Computed values

With hybrid DFT (HSE06), we obtain for Rb3Ce3CdS8 [R-3m] a calculated band gap of 1.09 eV.
Calculations on NiP5O14 [P21/c] with hybrid DFT (HSE06) yield a calculated band gap of 0.88 eV.
With r2SCAN+U, we obtain for KPbMoF6 [P-31c] a calculated band gap of 3.54 eV.
Calculations on NaTlUF6 [P-31c] with hybrid DFT (HSE06) yield a calculated band gap of 3.54 eV.
Calculations on LaCm3O4Br4 [Amm2] with r2SCAN+rVV10 yield a calculated band gap of 3.82 eV.
Calculations on C12H14CdCl2N2 [P21/c] with hybrid DFT (HSE06) yield a calculated band gap of 4.73 eV.
Calculations on C10H6Cu3N16O4 [P21/c] with hybrid DFT (HSE06) yield a calculated band gap of 2.92 eV.
With hybrid DFT (HSE06), we obtain for H-type lanthanum pyrosilicate [P-1] a calculated band gap of 6.54 eV.
With DFT (r2SCAN), we obtain for TlRuF6 [R-3m] a calculated band gap of 1.68 eV.
Calculations on C16H10CdCl2N10S2 [P-1] with hybrid DFT (HSE06) yield a calculated band gap of 3.73 eV.
Calculations on C6H6AgClN4O4 [P-1] with hybrid DFT (HSE06) yield a calculated band gap of 4.74 eV.
With hybrid DFT (HSE06), we obtain for La4N2S [C2/m] a calculated band gap of 0.00 eV.
Calculations on BaZn(SeO3)2 [P21/c] with hybrid DFT (HSE06) yield a calculated band gap of 5.73 eV. Measurements on BaZn(SeO3)2 (phase not stated) find an optical gap of 3.8 eV (monoclinic).
Calculations on LaY3Se4 [P63/mmc] with hybrid DFT (HSE06) yield a calculated band gap of 0.00 eV.
With hybrid DFT (HSE06), we obtain for BaNb2V2O11 [R-3m] a calculated band gap of 3.58 eV.
With hybrid DFT (HSE06), we obtain for NaLiPaSe3 [P21/m] a calculated band gap of 2.07 eV.
With hybrid DFT (HSE06), we obtain for C7H7NO3 [P-1] a calculated band gap of 3.42 eV.
With hybrid DFT (HSE06), we obtain for RbBaBiO4 [I4mm] a calculated band gap of 2.43 eV.
With hybrid DFT (HSE06), we obtain for TlUBr5 [C2/c] a calculated band gap of 3.13 eV.
Calculations on ordered Ba0.75Ca0.25Zn2 [P3m1] with DFT (r2SCAN) yield a calculated band gap of 0.00 eV.
Calculations on Pd7Cu4Sn [P-3m1] with hybrid DFT (HSE06) yield a calculated band gap of 0.00 eV.
With hybrid DFT (HSE06), we obtain for BaPuF5 [P4/mmm] a calculated band gap of 3.63 eV.
Calculations on Cs2CuBrCl3 [I4mm] with hybrid DFT (HSE06) yield a calculated band gap of 0.75 eV.
With hybrid DFT (HSE06), we obtain for La2GeSe [C2/c] a calculated band gap of 0.00 eV.